DFT results

Crystal & Space group & Theory & Result \\
\hline
C$_{2}$H$_{10}$N$_{2}$O$_{8}$P$_{2}$Zn$_{2}$ & C2/c, no. 15 & r2SCAN+rVV10 & energy above the ground-state hull 47 meV per atom; E$_{coh}$ per atom 4.35 eV per atom; density 2.71 g/cm³ \\
MnTlCl$_{3}$ & Pnma, no. 62 & HSE06 & computed electronic band gap 3.71 eV \\